We ran PBEsol on a (010)-oriented orthorhombic TaWSi₄ surface (#65) (16.0-Å-thick slab) and found that its surface energy is 2.48 J/m2.
When a (010)-oriented orthorhombic Li₂PdO₂ surface (#71) (5.7-Å-thick slab) is calculated with PBEsol (remark: doubtful: it includes the strain energy of another functional's geometry), the surface energy is 0.70 J/m2.
When the (0001) surface of hexagonal LaCl3 (P63/m) (6.6 Å film) is calculated with SevenNet-0 (machine-learned potential), the surface energy is 0.35 J/m2.
We ran PBE on a (112̄0)-oriented trigonal In₃PAs₂ surface (#156) (8.5-Å-thick slab) (remark: doubtful: it includes the strain energy of another functional's geometry) and found that its surface energy is 0.48 J/m2.